alpha-aluminum oxide [R-3c], Va_O-La_Al complex, μ_tot(q = +3) = 1 μB, μ_tot(q = +2) = 0 μB by HISS (remark: such barriers missed their lab check, and real ones can be far lower) => classical hole capture barrier at charge +2 from the configuration coordinate diagram 0.12 eV, Marcus barrier for valence-band hole capture by the +2 charge state 0.12 eV
alpha-gallium(III) nitride, H_i-O_N complex, total magnetization (μB): 1 for q = +1, 0 for q = 0, metastable minimum for q = +1 by HSE06 (remark: one charge is never the lowest (negative U); the pair isn't bound at some charges; from an extrapolated curve; such barriers missed their lab check, and real ones can be far lower) => classical hole capture barrier at charge 0 from the configuration coordinate diagram 0.02 eV